Relaxed structures from a DFT study of Fe on Ga's site at the Sb core of the 30° Shockley partial in GaSb (F-43m)

They can include metastable forms and reference structures, such as a clean host or a free molecule. Learned potentials proposed many of the starting structures, and made any amorphous part.

The defect in the dipole's cell (FeGa287Sb288, net moment 5 μB), relaxed in r2SCAN:
576
Lattice="23.1983 -21.2788 1.0439 21.9976 21.2788 -0.9209 0 0 17.3492" pbc="T T T"
Sb 13.517 10.181 -0.389
Ga 31.072 11.082 -0.311
Sb 18.605 6.637 -0.198
Sb 26.131 6.624 -0.164
Ga 21.117 7.511 -0.163
Ga 28.627 7.504 -0.222
Sb 21.087 10.166 -0.176
Sb 28.592 10.157 -0.225
Ga 23.594 11.045 -0.17
Ga 16.043 11.054 -0.249
Sb 16.07 13.718 -0.22
Ga 26.092 14.587 -0.162
Sb 23.71 3.084 -0.079
Ga 18.673 3.983 -0.126
Ga 26.203 3.971 -0.106
Sb 23.592 13.702 -0.132
Ga 18.594 14.596 -0.144
Sb 26.122 17.242 -0.083
Sb 18.659 17.254 -0.055
Ga 21.181 18.153 -0.026
Sb 14.02 -0.48 0.148
Ga 16.466 0.448 0.058
Ga 23.83 0.431 0.051
Ga 14.033 -3.142 0.303
Ga 29.065 -3.096 0.263
Sb 31.692 -7.503 0.433
Sb 34.227 -3.876 0.433
Fe 11.595 -6.845 0.486
Ga 34.21 -6.563 0.534
Sb 11.643 -4.268 0.513
Sb 9.101 -7.561 0.662
Ga 6.611 -3.133 0.775
Ga 36.774 -3.036 0.928
Sb 6.65 -0.455 0.935
Ga 4.215 0.48 1.048
Sb 44.597 -0.459 1.182
Ga 42.121 0.446 1.246
Sb 4.567 3.121 1.305
Sb 36.935 -0.39 1.405
Ga 7.124 3.985 1.375
Sb 7.18 6.648 1.478
Ga 37.316 4.058 1.621
Sb 37.353 6.697 1.656
Ga 9.716 7.5 1.691
Sb 12.359 3.043 1.831
Sb 34.832 3.222 1.824
Ga 32.362 7.571 1.798
Sb 32.343 10.211 1.824
Ga 12.256 11.098 1.752
Ga 14.866 3.975 1.948
Sb 14.812 6.635 1.862
Sb 29.889 6.637 1.937
Sb 17.311 10.176 1.934
Sb 10.371 -0.684 2.003
Ga 29.949 3.981 2.004
Sb 22.374 6.624 2.015
Ga 17.33 7.517 1.956
Ga 24.876 7.503 2.006
Sb 24.842 10.156 1.995
Ga 27.34 11.035 1.953
Ga 19.828 11.053 1.99
Sb 19.84 13.711 2.029
Sb 27.32 13.685 1.992
Ga 22.351 14.596 2.048
Sb 32.52 -0.435 2.131
Sb 19.943 3.091 2.066
Sb 27.464 3.088 2.065
Ga 22.445 3.97 2.077
Sb 22.402 17.253 2.136
Ga 24.909 18.15 2.113
Sb 25.132 -0.455 2.21
Ga 20.098 0.443 2.241
Ga 27.624 0.435 2.167
Ga 22.766 -17.266 2.348
Sb 17.611 -0.449 2.289
Ga 12.736 0.435 2.263
Sb 20.263 -18.167 2.381
Sb 22.833 -14.611 2.428
Ga 25.343 -13.726 2.44
Ga 22.829 -6.641 2.438
Sb 22.77 -3.987 2.369
Ga 17.754 -3.103 2.393
Ga 25.273 -3.106 2.373
Ga 17.848 -13.706 2.493
Sb 17.852 -11.057 2.518
Sb 25.368 -11.067 2.471
Ga 20.35 -10.176 2.472
Ga 27.883 -10.187 2.518
Sb 20.328 -7.523 2.453
Sb 27.877 -7.528 2.492
Ga 15.303 -6.662 2.533
Sb 15.271 -4.008 2.48
Sb 30.353 -3.979 2.476
Ga 32.862 -3.053 2.529
Ga 30.392 -6.639 2.574
Ga 10.344 -3.277 2.608
Sb 32.941 -11.098 2.684
Ga 12.847 -10.196 2.657
Sb 12.804 -7.547 2.666
Sb 35.477 -7.501 2.739
Ga 34.81 0.708 2.658
Ga 7.811 -6.721 2.829
Sb 7.844 -4.077 2.887
Ga 38.01 -6.653 2.982
Ga 8.114 0.447 2.994
Sb 38.065 -3.992 3.07
Ga 40.614 -3.126 3.167
Sb 3.05 -0.46 3.22
Ga 0.577 0.455 3.286
Sb 40.889 -0.472 3.4
Ga 38.422 0.395 3.502
Sb 8.434 3.064 3.53
Sb 38.539 3.087 3.731
Ga 36.109 7.565 3.842
Ga 10.999 3.884 3.924
Sb 10.995 6.575 3.893
Sb 13.517 10.18 3.95
Ga 33.626 4.173 3.985
Sb 33.589 6.78 3.979
Ga 13.516 7.501 4.004
Ga 31.095 11.058 4.02
Sb 18.599 6.63 4.141
Ga 28.636 7.517 4.112
Sb 28.6 10.168 4.11
Ga 16.04 11.062 4.09
Sb 16.06 13.728 4.123
Sb 16.151 3.09 4.161
Sb 31.209 3.092 4.157
Ga 18.666 3.974 4.215
Ga 26.205 3.969 4.229
Sb 26.142 6.624 4.171
Ga 21.111 7.508 4.176
Sb 21.087 10.165 4.16
Ga 23.594 11.048 4.168
Sb 23.6 13.706 4.205
Ga 18.584 14.597 4.201
Ga 26.103 14.594 4.178
Ga 31.277 0.411 4.31
Sb 23.714 3.086 4.256
Sb 18.639 17.255 4.297
Sb 26.158 17.253 4.25
Ga 21.159 18.152 4.319
Sb 21.394 -0.451 4.396
Sb 28.807 -0.455 4.391
Ga 16.293 0.445 4.427
Ga 23.88 0.436 4.372
Sb 23.998 -18.161 4.51
Ga 26.52 -17.262 4.526
Ga 21.509 -3.103 4.527
Sb 13.792 -0.478 4.544
Ga 19.021 -17.271 4.569
Sb 19.083 -14.614 4.642
Sb 26.595 -14.605 4.613
Ga 21.582 -13.724 4.606
Sb 21.598 -11.067 4.637
Ga 24.104 -10.184 4.636
Sb 24.088 -7.528 4.617
Ga 26.598 -6.651 4.645
Ga 19.073 -6.644 4.622
Sb 19.017 -3.992 4.56
Sb 26.543 -3.996 4.566
Ga 14.009 -3.128 4.644
Ga 29.05 -3.1 4.607
Ga 29.119 -13.726 4.68
Sb 29.156 -11.061 4.701
Ga 16.604 -10.181 4.698
Sb 16.579 -7.533 4.686
Sb 14.116 -11.079 4.79
Ga 31.682 -10.179 4.825
Sb 31.698 -7.501 4.768
Sb 34.246 -3.879 4.767
Ga 11.552 -6.657 4.853
Ga 34.219 -6.565 4.868
Sb 11.523 -3.986 4.862
Sb 9.072 -7.573 4.978
Ga 6.671 -3.146 5.104
Ga 36.816 -3.079 5.244
Sb 6.917 -0.478 5.212
Ga 34.899 0.702 5.173
Ga 4.417 0.452 5.337
Sb 44.51 -0.459 5.554
Ga 42.032 0.449 5.634
Sb 4.595 3.11 5.632
Sb 37.182 -0.461 5.688
Ga 7.138 3.979 5.693
Sb 7.191 6.644 5.802
Ga 37.343 4.063 5.915
Sb 37.362 6.701 5.988
Ga 9.723 7.5 6.022
Sb 34.874 3.2 6.074
Ga 12.256 11.1 6.09
Sb 12.321 3.026 6.188
Sb 14.799 6.619 6.205
Ga 32.354 7.576 6.183
Sb 32.338 10.211 6.186
Ga 14.847 3.953 6.293
Ga 29.939 3.984 6.304
Sb 22.377 6.624 6.35
Sb 29.881 6.639 6.276
Ga 17.321 7.507 6.293
Ga 24.879 7.502 6.338
Sb 17.308 10.168 6.268
Sb 24.842 10.155 6.331
Ga 19.826 11.046 6.326
Ga 27.341 11.031 6.291
Sb 27.326 13.681 6.332
Sb 32.747 -0.377 6.411
Sb 19.948 3.092 6.402
Sb 27.456 3.087 6.406
Ga 22.449 3.971 6.414
Sb 19.844 13.704 6.362
Ga 22.354 14.594 6.382
Ga 24.919 18.156 6.437
Ga 20.124 0.442 6.537
Sb 22.412 17.251 6.462
Sb 17.644 -0.455 6.558
Sb 25.096 -0.458 6.577
Ga 27.574 0.434 6.55
Sb 20.247 -18.165 6.724
Ga 22.755 -17.265 6.691
Sb 22.766 -3.989 6.712
Ga 17.756 -3.108 6.718
Ga 25.267 -3.109 6.714
Sb 22.827 -14.609 6.768
Ga 17.855 -13.705 6.825
Ga 25.337 -13.717 6.78
Sb 25.369 -11.06 6.809
Ga 20.351 -10.175 6.811
Sb 20.324 -7.523 6.796
Sb 27.887 -7.518 6.828
Ga 22.826 -6.643 6.779
Sb 15.276 -4.012 6.8
Sb 30.376 -3.957 6.807
Ga 12.568 0.42 6.763
Sb 17.854 -11.056 6.859
Ga 27.886 -10.179 6.858
Ga 15.319 -6.665 6.858
Ga 30.406 -6.623 6.907
Ga 32.891 -3.014 6.851
Sb 32.943 -11.099 7.02
Ga 12.849 -10.226 6.962
Sb 12.839 -7.587 6.963
Sb 35.472 -7.499 7.081
Ga 10.307 -3.261 7.141
Ga 7.82 -6.727 7.174
Ga 38.002 -6.648 7.333
Sb 7.818 -4.088 7.262
Sb 38.045 -3.985 7.438
Ga 40.589 -3.114 7.519
Sb 3.107 -0.452 7.481
Ga 7.939 0.478 7.5
Ga 0.631 0.456 7.563
Sb 10.291 -0.669 7.753
Sb 40.766 -0.45 7.796
Ga 38.279 0.486 7.941
Sb 8.394 3.09 7.887
Sb 38.509 3.146 8.084
Sb 10.985 6.582 8.235
Ga 36.109 7.563 8.18
Ga 10.977 3.896 8.272
Ga 33.641 4.009 8.297
Sb 33.625 6.666 8.304
Ga 13.509 7.503 8.342
Sb 13.517 10.181 8.286
Sb 28.593 10.155 8.449
Ga 16.043 11.054 8.426
Ga 31.076 11.064 8.364
Sb 16.17 3.087 8.496
Sb 31.175 3.12 8.483
Ga 18.673 3.984 8.548
Sb 18.606 6.637 8.477
Sb 26.13 6.623 8.511
Ga 21.117 7.512 8.512
Ga 28.625 7.503 8.453
Sb 21.087 10.167 8.499
Ga 23.594 11.046 8.505
Sb 16.07 13.719 8.456
Sb 23.594 13.702 8.544
Ga 18.593 14.596 8.532
Ga 26.095 14.587 8.514
Ga 31.405 0.477 8.554
Sb 23.709 3.083 8.596
Ga 26.202 3.97 8.569
Sb 26.121 17.243 8.592
Sb 18.659 17.254 8.62
Ga 21.182 18.153 8.649
Sb 21.339 -0.451 8.746
Sb 28.912 -0.447 8.688
Ga 16.462 0.449 8.732
Ga 23.829 0.431 8.726
Sb 24.01 -18.161 8.838
Sb 14.019 -0.483 8.824
Ga 19.018 -17.267 8.915
Ga 26.531 -17.264 8.851
Sb 26.6 -14.607 8.941
Ga 21.58 -13.723 8.946
Sb 19.003 -3.988 8.9
Sb 26.554 -3.987 8.9
Ga 21.496 -3.103 8.866
Ga 29.065 -3.096 8.938
Sb 19.078 -14.61 8.983
Ga 29.126 -13.736 9.01
Sb 21.602 -11.066 8.975
Sb 29.158 -11.069 9.036
Ga 16.593 -10.186 9.037
Ga 24.108 -10.181 8.975
Sb 16.568 -7.534 9.027
Sb 24.096 -7.525 8.952
Ga 19.062 -6.643 8.963
Ga 26.607 -6.644 8.98
Ga 14.038 -3.146 8.979
Sb 14.096 -11.068 9.131
Sb 31.692 -7.503 9.107
Sb 34.227 -3.876 9.107
Ga 31.681 -10.181 9.161
Ga 11.608 -6.828 9.176
Ga 34.21 -6.563 9.209
Sb 11.629 -4.215 9.184
Sb 9.078 -7.583 9.319
Ga 6.61 -3.132 9.45
Ga 36.774 -3.035 9.603
Sb 6.651 -0.453 9.61
Ga 4.214 0.48 9.722
Sb 44.597 -0.459 9.856
Ga 42.121 0.446 9.921
Sb 4.566 3.121 9.98
Ga 7.122 3.988 10.05
Sb 36.934 -0.389 10.08
Sb 7.18 6.65 10.153
Ga 37.316 4.057 10.297
Sb 37.354 6.696 10.333
Ga 9.716 7.5 10.366
Ga 12.256 11.098 10.427
Sb 12.361 3.045 10.505
Sb 34.831 3.221 10.5
Sb 14.812 6.636 10.537
Ga 32.362 7.565 10.474
Sb 32.342 10.204 10.504
Ga 14.867 3.977 10.623
Sb 29.888 6.635 10.612
Ga 17.33 7.518 10.63
Sb 17.312 10.177 10.609
Ga 27.343 11.036 10.627
Sb 10.369 -0.676 10.681
Sb 19.943 3.091 10.741
Sb 27.464 3.087 10.74
Ga 29.948 3.979 10.679
Sb 22.375 6.624 10.69
Ga 24.877 7.504 10.681
Sb 24.844 10.157 10.669
Ga 19.828 11.053 10.664
Sb 19.841 13.711 10.704
Sb 27.334 13.687 10.663
Ga 22.352 14.596 10.723
Sb 32.52 -0.435 10.806
Ga 27.623 0.434 10.842
Ga 22.445 3.971 10.752
Sb 22.404 17.253 10.811
Ga 24.911 18.151 10.79
Sb 25.132 -0.455 10.884
Ga 12.736 0.438 10.937
Ga 20.097 0.443 10.916
Ga 22.766 -17.266 11.023
Sb 22.77 -3.987 11.043
Ga 25.273 -3.107 11.048
Sb 17.61 -0.45 10.962
Sb 20.262 -18.167 11.056
Sb 22.832 -14.611 11.103
Ga 25.343 -13.726 11.115
Sb 25.368 -11.068 11.146
Ga 20.351 -10.177 11.146
Sb 20.331 -7.524 11.126
Ga 22.832 -6.641 11.112
Ga 17.754 -3.103 11.068
Ga 17.848 -13.708 11.168
Sb 17.854 -11.059 11.193
Ga 27.883 -10.188 11.193
Sb 27.876 -7.529 11.166
Ga 15.316 -6.662 11.206
Ga 30.392 -6.639 11.249
Sb 15.274 -4.008 11.157
Sb 30.352 -3.979 11.151
Ga 32.862 -3.053 11.204
Ga 12.851 -10.223 11.334
Ga 10.339 -3.266 11.293
Ga 34.809 0.708 11.335
Sb 32.941 -11.098 11.359
Sb 12.838 -7.582 11.362
Sb 35.477 -7.501 11.414
Ga 7.83 -6.716 11.509
Sb 7.844 -4.073 11.563
Ga 38.01 -6.653 11.657
Sb 38.065 -3.992 11.745
Ga 8.113 0.451 11.669
Ga 40.614 -3.126 11.842
Sb 3.05 -0.46 11.896
Ga 0.577 0.455 11.961
Sb 40.889 -0.472 12.075
Ga 38.422 0.395 12.177
Sb 8.432 3.067 12.204
Sb 38.539 3.087 12.408
Ga 36.11 7.562 12.523
Ga 10.999 3.884 12.597
Sb 10.995 6.575 12.567
Sb 13.517 10.181 12.625
Ga 33.626 4.173 12.661
Sb 33.589 6.781 12.656
Ga 13.515 7.501 12.679
Ga 31.096 11.057 12.7
Sb 16.152 3.09 12.835
Sb 31.209 3.092 12.832
Sb 18.599 6.63 12.816
Sb 26.142 6.625 12.845
Ga 28.636 7.518 12.786
Sb 21.088 10.165 12.835
Sb 28.601 10.168 12.785
Ga 23.595 11.048 12.841
Ga 16.04 11.062 12.765
Sb 16.06 13.728 12.798
Ga 26.11 14.594 12.848
Sb 23.714 3.087 12.93
Ga 18.667 3.974 12.889
Ga 26.205 3.97 12.904
Ga 21.111 7.509 12.85
Sb 23.605 13.706 12.879
Ga 18.584 14.597 12.876
Sb 26.161 17.253 12.926
Ga 23.881 0.436 13.046
Ga 31.277 0.411 12.985
Sb 18.64 17.255 12.971
Ga 21.159 18.151 12.994
Sb 21.395 -0.45 13.069
Sb 28.807 -0.455 13.066
Ga 16.293 0.445 13.101
Sb 23.998 -18.161 13.185
Ga 19.021 -17.271 13.244
Ga 26.52 -17.262 13.201
Sb 19.02 -3.991 13.234
Sb 26.543 -3.996 13.24
Ga 21.51 -3.102 13.202
Sb 13.793 -0.478 13.217
Sb 19.083 -14.614 13.318
Sb 26.594 -14.605 13.288
Ga 21.582 -13.724 13.281
Sb 21.598 -11.067 13.312
Ga 24.104 -10.184 13.311
Sb 24.088 -7.528 13.292
Ga 26.598 -6.651 13.32
Ga 19.081 -6.643 13.297
Ga 14.01 -3.128 13.321
Ga 29.05 -3.1 13.282
Ga 29.119 -13.726 13.355
Sb 29.156 -11.062 13.377
Ga 16.606 -10.182 13.372
Sb 16.591 -7.534 13.355
Sb 31.697 -7.502 13.443
Sb 34.246 -3.879 13.442
Sb 14.12 -11.082 13.47
Ga 31.682 -10.179 13.5
Ga 11.562 -6.662 13.521
Ga 34.218 -6.565 13.543
Sb 11.526 -3.99 13.539
Sb 9.079 -7.574 13.662
Ga 6.675 -3.147 13.783
Ga 34.899 0.702 13.848
Ga 36.816 -3.079 13.919
Sb 6.917 -0.48 13.886
Ga 4.417 0.451 14.013
Sb 44.51 -0.459 14.229
Ga 42.032 0.449 14.309
Sb 4.595 3.109 14.306
Sb 37.182 -0.461 14.363
Ga 7.138 3.978 14.369
Sb 7.192 6.643 14.478
Ga 37.344 4.063 14.592
Sb 34.874 3.2 14.749
Sb 37.363 6.7 14.667
Ga 9.723 7.5 14.696
Ga 12.256 11.1 14.764
Sb 12.321 3.025 14.862
Sb 14.799 6.619 14.879
Ga 32.355 7.584 14.858
Sb 17.308 10.168 14.943
Sb 32.344 10.222 14.866
Ga 14.847 3.952 14.967
Ga 29.94 3.987 14.978
Sb 22.378 6.625 15.024
Sb 29.883 6.642 14.951
Ga 17.321 7.507 14.968
Ga 24.879 7.502 15.013
Sb 24.842 10.155 15.005
Ga 19.827 11.046 15
Ga 27.341 11.031 14.966
Sb 19.845 13.704 15.036
Sb 27.326 13.68 15.007
Sb 32.747 -0.377 15.086
Sb 19.949 3.092 15.076
Sb 27.457 3.089 15.08
Ga 22.449 3.971 15.088
Ga 22.356 14.594 15.054
Sb 22.412 17.251 15.137
Ga 24.92 18.155 15.112
Sb 17.645 -0.454 15.232
Ga 20.125 0.443 15.211
Ga 27.575 0.435 15.225
Sb 25.097 -0.457 15.251
Sb 20.247 -18.165 15.399
Ga 22.755 -17.265 15.366
Sb 22.827 -14.609 15.443
Sb 22.767 -3.989 15.386
Ga 17.758 -3.107 15.392
Ga 25.268 -3.109 15.389
Ga 12.569 0.42 15.436
Ga 17.855 -13.703 15.501
Ga 25.337 -13.717 15.455
Sb 17.854 -11.054 15.535
Sb 25.369 -11.06 15.484
Ga 20.351 -10.175 15.487
Ga 27.886 -10.179 15.533
Sb 20.326 -7.523 15.473
Sb 27.887 -7.517 15.503
Ga 15.323 -6.669 15.52
Ga 22.827 -6.643 15.455
Sb 15.277 -4.013 15.476
Sb 30.376 -3.957 15.482
Ga 32.891 -3.014 15.525
Ga 12.853 -10.198 15.635
Ga 30.406 -6.623 15.582
Sb 32.943 -11.099 15.695
Sb 12.835 -7.552 15.659
Sb 35.472 -7.499 15.755
Ga 10.319 -3.272 15.825
Ga 7.823 -6.733 15.861
Sb 7.825 -4.092 15.941
Ga 38.002 -6.649 16.008
Sb 38.045 -3.985 16.113
Ga 40.589 -3.114 16.193
Sb 3.107 -0.453 16.156
Ga 0.631 0.456 16.238
Ga 7.941 0.471 16.174
Sb 10.295 -0.676 16.429
Sb 40.766 -0.451 16.471
Ga 38.28 0.485 16.616
Sb 8.396 3.085 16.561
Sb 38.51 3.144 16.759
Ga 10.978 3.895 16.947
Sb 10.985 6.582 16.909
Ga 36.108 7.573 16.855
Ga 33.641 4.012 16.971
Sb 33.625 6.67 16.979
Ga 13.509 7.503 17.017
Ga 31.405 0.478 17.229
Sb 16.169 3.086 17.17
Sb 31.176 3.122 17.158
Sb 21.34 -0.451 17.421
Sb 28.913 -0.446 17.363
Sb 24.011 -18.161 17.513
Ga 26.531 -17.264 17.525
Ga 21.497 -3.102 17.541
Ga 19.018 -17.267 17.59
Sb 26.6 -14.607 17.615
Ga 21.58 -13.722 17.621
Ga 24.108 -10.181 17.65
Sb 24.096 -7.524 17.628
Ga 19.058 -6.643 17.639
Sb 19.003 -3.988 17.574
Sb 26.555 -3.986 17.575
Sb 19.078 -14.609 17.658
Ga 29.127 -13.736 17.685
Sb 21.602 -11.065 17.65
Sb 29.158 -11.069 17.711
Ga 16.59 -10.181 17.712
Sb 16.561 -7.529 17.701
Ga 26.607 -6.643 17.655
Sb 14.091 -11.056 17.805
Ga 31.681 -10.181 17.835
